Computed values

three-step thermal Ir ALD (Ir(C2H4)2(acac) → O2 → NH3) on Ir(111), doses: 10 Pa for 2 s then 100 Pa for 10 s then 100 Pa for 10 s, with 5 s purges, acac: acetylacetonate by a mean-field microkinetic model on rev-vdW-DF2 (worse than guessing on published processes) (remark: this model missed its lab check; the model has no sink for the precursor's carbon, so any that stays limits growth; self-limited growth) → net GPC (Ir, 200 °C) 2.0 atoms/nm², net GPC (Ir, 300 °C) 2.0 atoms/nm²